Computed values

* single Ru atom adsorbed on Mo(110) at a biaxial strain of −1.5%: RPBE (remark: not checked against measurements) hopping diffusion barrier in the easiest direction 0.700 eV
* a single N adatom on bare AlN(10-10): PBEsol (remark: the same calculation in r2SCAN+rVV10 missed its lab check on barriers; assumes that the spin changes freely along the path) hopping diffusion barrier in the easiest direction 2.101 eV
* a single Ru adatom on Ru(0001) with Au in a quarter of its top layer: r2SCAN+rVV10 (remark: not checked against measurements; the slab's magnetism may be an artefact; the added element's arrangement is assumed) hopping diffusion barrier in the easiest direction 1.392 eV
* isolated Ru adatom on 2 ML of pseudomorphic Ta on W(110): RPBE (remark: not checked against measurements; the added element's arrangement is assumed) hopping diffusion barrier in the easiest direction 0.613 eV
* Rh adatom on a pseudomorphic monolayer of Cu on Rh(111): PBEsol (remark: not checked against measurements; the added element's arrangement is assumed) hopping diffusion barrier in the easiest direction 0.107 eV, barrier for exchange with a surface atom 0.120 eV
* single Ir adatom on Ir(111) with 25% of the surface-layer atoms replaced by Al: r2SCAN+rVV10 (remark: not checked against measurements; the added element's arrangement is assumed) hopping diffusion barrier in the easiest direction 0.338 eV
* one adsorbed Ru atom on the bare (110) surface of InAs: HSE06//r2SCAN+rVV10 (remark: the same calculation in r2SCAN+rVV10 missed its lab check on barriers; the adatom is metastable, as it's lower once it enters or rearranges the surface; it may sink or react before it hops; functionals disagree on its spin) hopping diffusion barrier in the easiest direction 0.685 eV
* single Cu adatom on Cu(111) with 25% of the surface-layer atoms replaced by Pt: RPBE (remark: not checked against measurements; the added element's arrangement is assumed) hopping diffusion barrier in the easiest direction 0.154 eV
* single Co atom adsorbed on Si(111) with a monolayer of H (one atop each top-layer Si atom): rev-vdW-DF2 (remark: the same calculation in r2SCAN+rVV10 missed its lab check on barriers; the adatom is metastable, as it's lower once it enters or rearranges the surface; it may sink or react before it hops; it lies within the top layers, so is no ordinary adatom) hopping diffusion barrier in the easiest direction 1.005 eV
* single Cu adatom on Ir-substituted Co(0001) (Ir in 1/4 of the top layer): RPBE (remark: not checked against measurements; the added element's arrangement is assumed) hopping diffusion barrier in the easiest direction 0.082 eV
* lone Ru ad-atom on Pd(111): r2SCAN+rVV10 (remark: this method missed its lab check on barriers; the slab's magnetism may be an artefact) hopping diffusion barrier in the easiest direction 0.112 eV
* single Pt atom adsorbed on the pristine β-Si3N4(0001) surface: PBEsol (remark: the same calculation in r2SCAN+rVV10 missed its lab check on barriers; the surface is metastable, as it has a lower form) hopping diffusion barrier in the easiest direction 2.505 eV
* a single Au adatom on Au(111): PBEsol (remark: the same calculation in r2SCAN+rVV10 missed its lab check on barriers) hopping diffusion barrier in the easiest direction 0.142 eV
* single Si atom adsorbed on monolayer MoS2: r2SCAN+rVV10 (remark: this method missed its lab check on barriers; assumes that the spin changes freely along the path; functionals disagree on its spin) hopping diffusion barrier in the easiest direction 0.236 eV
* lone Rh ad-atom on Ti(0001): PBEsol (remark: the same calculation in r2SCAN+rVV10 missed its lab check on barriers; the program warned about an electronic state) hopping diffusion barrier in the easiest direction 0.313 eV
* single Mn atom adsorbed on the pristine β-Mo2N(001) surface: RPBE (remark: the same calculation in r2SCAN+rVV10 missed its lab check on barriers) hopping diffusion barrier in the easiest direction 0.461 eV
* lone Cl ad-atom on Ta(110): RPBE (remark: the same calculation in r2SCAN+rVV10 missed its lab check on barriers) hopping diffusion barrier in the easiest direction 0.272 eV
* single Cu adatom on TiN(111), with a full layer of O in the places of the next N, and H on one O in three: RPBE (remark: the same calculation in r2SCAN+rVV10 missed its lab check on barriers; the adatom is only metastable, as it can react with the surface; an idealized termination) hopping diffusion barrier in the easiest direction 0.145 eV
* lone Ti ad-atom on Al(111): PBEsol (remark: the same calculation in r2SCAN+rVV10 missed its lab check on barriers) hopping diffusion barrier in the easiest direction 0.140 eV
* atomic F on single-layer graphene (isolated adatom): PBEsol (remark: the same calculation in r2SCAN+rVV10 missed its lab check on barriers) hopping diffusion barrier in the easiest direction 0.403 eV
* single Ru adatom on one layer of pseudomorphic Ag on Pt(111): PBEsol (remark: not checked against measurements; the added element's arrangement is assumed) hopping diffusion barrier in the easiest direction 0.060 eV
* one adsorbed C atom on the bare (10-10) surface of GaN: PBEsol (remark: the same calculation in r2SCAN+rVV10 missed its lab check on barriers; the adatom is metastable, as it's lower once it enters or rearranges the surface) hopping diffusion barrier in the easiest direction 2.395 eV, hopping diffusion barrier in the second easiest direction 2.704 eV
* a single Ru adatom on bare InP(110): r2SCAN+rVV10 (remark: this method missed its lab check on barriers; the adatom is metastable, as it's lower once it enters or rearranges the surface; it may sink or react before it hops; it lies within the top layers, so is no ordinary adatom) hopping diffusion barrier in the easiest direction 0.458 eV, hopping diffusion barrier in the second easiest direction 1.472 eV